DFT results

- amorphous InGaZnO4, Zn atom (bonded to 5 O; 2.49 Å from the defect) at interstitial H (charge -1; as a hydroxyl; nearest metals Zn at 2.4 Å, Zn at 2.5 Å, Zn at 2.6 Å, In at 2.6 Å and Ga at 2.8 Å): DFT-r2SCAN (remark: such values missed their lab check; a learned potential made the glass; it may ionize in a larger cell; metals trap two of the electrons, and in HSE06 such forms are almost never as stable as charge +1) zinc-67 quadrupolar coupling C_Q 14.3 MHz, EFG asymmetry parameter η 0.63